Computed values

* hexagonal LuRh<sub>3</sub>B<sub>2</sub> in P6/mmm, No. 191: TASK (remark: not checked against measurements) resistivity–mean free path product for transport along a, constant-λ approximation 31.5 ×10⁻¹⁶ Ω m², c-axis ρ₀λ figure of merit in the constant-mean-free-path approximation 5.72 ×10⁻¹⁶ Ω m², (ρ₀λ)_avg, average over transport directions, constant mean free path 12.6 ×10⁻¹⁶ Ω m²
* (2×1) Si(001) with H termination everywhere else, gain peak (mostly the symmetric C-H stretch of CH3 bonded to Ge) in the infrared difference spectrum (after less before, reacting groups only, field normal to the surface, 20 cm-1 line width) of the step SiH3CH3(g) → SiH3* + CH3* (at the two atoms of one dimer (bare Ge and bare Ge)), 2.4 nm² per periodic cell: r2SCAN+rVV10 (remark: the product may have lower forms) harmonic frequency 3028 cm-1
* Al(CH<sub>3</sub>CH(CH<sub>2</sub>)CH<sub>3</sub>)Cl<sub>2</sub>* → Al(CH<sub>3</sub>CH(CH<sub>2</sub>)CH<sub>3</sub>)Cl* + Cl* on the Al/Sc-terminated Al<sub>3</sub>Sc(111) surface: harmonic transition-state theory on rev-vdW-DF2 (remark: this method missed its lab check on barriers) lg(k<sub>fwd</sub>/s⁻¹) at 200 °C 11.9, lg(k<sub>fwd</sub>/s⁻¹) at 300 °C 12.0, lg(k<sub>fwd</sub>/s⁻¹) at 400 °C 12.1, log10 of the reverse rate constant in s⁻¹ at 300 °C, per site at unit coverages 10.1, log10 of the probability of reaction per surface impingement from the gas at 300 °C 0.0
* reaction Ti(SiH<sub>3</sub>)<sub>4</sub>(g) + e⁻ → Ti(SiH<sub>3</sub>)<sub>3</sub>⁺(g, rearranged) + SiH<sub>3</sub>(g) + 2e⁻: B2GP-PLYP-D3(BJ)//ωB97X-D3(BJ) (remark: not checked against measurements) minimum energy thermochemically required for the reaction at 0 K 7.56 eV
* gaseous AgCl(PH3)⁻, doublet, anion of: chloro(phosphine)silver: ωB97X-D3(BJ) ZPVE 0.664 eV, harmonic wavenumber of the lowest-frequency vibration 38 cm-1, highest vibrational frequency in the harmonic approximation 2489 cm-1
* gas-phase dissociative electron attachment e⁻ + aniline → C6H6N (SMILES [NH]c1ccccc1) + H⁻: ωB97M-V//ωB97X-D3(BJ) (remark: not checked against measurements) minimum energy thermochemically required for the reaction at 0 K 3.13 eV
* Hf(MeCp)2Me(OMe) adsorbed on bare β-Mo2N(001), coverage 0.69 per nm², reacted: split into HfC13H17O (on Mo) and CH3 (on Mo), 1 Hf-C bond opened: rev-vdW-DF2 (remark: the same calculation in r2SCAN+rVV10 missed its lab check; the surface is metastable, as it has a lower form; other products may be lower) adsorption energy with surface reaction, referenced to the gas-phase molecule (exothermic negative) -2.30 eV
* MgO, N substituting for O (NO), charge +2, spin 1/2, about C2v symmetry, nucleus: Mg with 6 O at 2.04 to 2.29 Å, 3.06 Å from the atom with the most spin, mean of 2 alike: HSE06 hybrid DFT (remark: this charge is never the stable one; the isotropic part lacks core polarization) ²⁵Mg isotropic hyperfine coupling constant -1.56 MHz, anisotropic ²⁵Mg hyperfine coupling constant b (A∥ = a + 2b) -0.32 MHz
* Si<sub>2</sub>H<sub>6</sub> adsorbed on the Co/Si-terminated CoSi(100) surface: optB88-vdW//rev-vdW-DF2 (remark: the same calculation in rev-vdW-DF2 missed its lab check; some starts fell apart, so it may be short-lived) ΔE<sub>ads</sub> (negative for stable adsorption) -2.06 eV, E<sub>form</sub> using SiH<sub>4</sub> gas and H<sub>2</sub> gas as references -1.92 eV
* amorphous InGaZnO<sub>4</sub> (a-InGaZnO<sub>4</sub>), O atom (bonded to 1 In and 2 Ga; 3.12 Å from the defect) at an O vacancy holding one H (charge -1; as H on metal; the missing O was bonded to 1 In, 1 Ga and 2 Zn; nearest metals Ga at 2.0 Å, In at 2.1 Å, Zn at 2.3 Å, Zn at 2.4 Å and In at 3.6 Å): LAK on r2SCAN geometries (remark: such values missed their lab check; a learned potential made the glass; it may ionize in a larger cell; metals trap two of the electrons, and in HSE06 such forms are almost never as stable as charge +1) ¹⁷O NMR quadrupolar coupling parameter C_Q 5.05 MHz
* SiO2 on Ge(001), O atom (bonded to 2 Si at 1.60 to 1.61 Å with an angle of 123°; 5.7 Å into the amorphous SiO2 from the interface) in a stack: PBEsol ΔSCF on HSE06 geometries (remark: atoms' shifts narrowly missed their lab check; one small model of the interface) O 1s chemical shift from the average binding energy in the bulk-like region of the amorphous SiO<sub>2</sub> -0.06 eV, initial-state O 1s CLS (vs. a-SiO<sub>2</sub> interior average) -0.14 eV, ΔBE(O 1s) from final-state screening (vs. a-SiO<sub>2</sub> interior average) 0.08 eV
* oxygen vacancy in an O-rich W(110)/a-SiO<sub>2</sub>/W(110) stack (1.8 additional O per nm²), at interface 1, 1.7 Å away from the last atomic plane of the electrode, bonded to 1×Si and 2×W, 8.8×10¹³ cm⁻²: r2SCAN meta-GGA (remark: one site in one model; not checked against measurements) defect formation energy at the electrode Fermi level, referenced to O<sub>2</sub> molecules 3.96 eV, ΔE(O at this site → O interstitial inside the metal electrode), negative if downhill 4.37 eV, reaction energy for moving this site's oxygen atom to the nearer interface (negative = exothermic) -0.28 eV
* Ta substituting for Al at the Σ3 (112)[1-10] symmetric tilt grain boundary in CsCl-type RuAl, 2.29 solute atoms per nm²: PBEsol + Landauer transport (remark: the same calculation in r2SCAN missed its lab check on pure metals' clean boundaries; may not be converged) RA_doped − RA_clean 0.086 fΩ m², RA product 0.708 fΩ m², mean electron reflection probability 49.2 %, Landauer conductance per unit area 0.6945 ×10¹⁵ S/m²
* interstitial oxygen in amorphous indium gallium zinc oxide (In:Ga:Zn = 1:3:6), at a site where it rests at charge 0 as a peroxide ion, with O bonded to Ga at 1.95 Å, Zn at 2.00 Å, Zn at 2.23 Å, and O bonded to In at 2.31 Å, In at 2.36 Å, Fermi level at the conduction band minimum, against ½O2: HISS (remark: a learned potential made the glass; not checked against measurements, and a related check on crystals missed; one site in one model; includes a lasting rearrangement of the glass) E<sub>f</sub> (q = -2) -2.13 eV
* non-crystalline SiO<sub>2</sub> with free OH at an areal density of 1.4 nm⁻², etch step (*O)3Si(OH) + HF(g) + HF(g) → (*O)2SiF(OH) + *OH + HF(g) (HF breaking the Si-O back bond, with a second HF as the proton's relay), reaction site: Si, initial bonds to O: 1.62, 1.64, 1.64 and 1.66 Å, bond broken: 1.66 Å, cell area: 1.45 nm²: r2SCAN+rVV10 (remark: this method missed its lab check on barriers; a higher saddle may lie on the way; one patch of a glass that a learned potential made; one site of one small amorphous model; other bonds change too; the surface is metastable, as it has a lower form) ΔE‡ relative to the adsorbed reactants 1.41 eV, TS energy relative to isolated reactants 0.03 eV, backward activation energy E<sub>a</sub>,b (adsorbed products as reference) 2.90 eV
* the gas-phase dissociative ionization e⁻ + HfCl3(NEt2) → HfCl2(NEt2) + Cl⁺ + 2 e⁻: ωB97M-V//ωB97X-D3(BJ) (remark: not checked against measurements) minimum energy thermochemically required for the reaction at 0 K 18.33 eV